crystal; space group; system; theory; result
Co9Ga8Sb2; I4/mmm, #139; (001) face; r²SCAN; electron work function 4.38 eV
YCo4Al; Cmmm, #65; -; r²SCAN; calculated energy gap 0.00 eV
InHf4S8; R3m; -; r²SCAN; ΔEf -1.64 eV per atom
W2Cr3Ga; P-3m1, #164; (01-11) face; r²SCAN; surface energy per unit area 3.05 J m⁻²
CaCdFeGaO5; P2_12_12_1, #19; -; r²SCAN+U; "OER overpotential 1.07 V; Gibbs free energy change for converting adsorbed OH to adsorbed O 2.30 eV; Gibbs free energy of OH adsorption 0.62 eV"
NaSbTe2; P-3m1; (10-11) surface; r²SCAN+rVV10; surface energy per unit area 0.34 J m⁻²
In4Ga3O9(AsO4); R-3, #148; -; r²SCAN; ΔEf -1.76 eV per atom
GeV2O4; Fd-3m, #227; -; r²SCAN; K0 193 GPa
orthorhombic lanthanum yttriate; Pnma, #62; -; r²SCAN+rVV10; "Wulff shape elongation 1.01; flatness of the Wulff polyhedron 1.05; surface energy weighted by Wulff facet area fractions 1.35 J m⁻²; formation energy of a 5 nm nanoparticle -3.655 eV per atom; sphericity of the equilibrium crystal shape 0.94"
holmium digallide; P6/mmm, #191; (10-11) face; RPBE; E_ads(H) from RPBE -0.24 eV
Y12Bi3PdSe8; C2/m, #12; (10-2) face; learned potential, on a structure that it relaxed and DFT didn't; E_ads(N) from an ML potential on its own relaxed geometry without DFT relaxation -0.96 eV
Pt5Au3Zn4; P2/m, #10; -; LDA; total magnetic moment per atom 0.00 μ_B/atom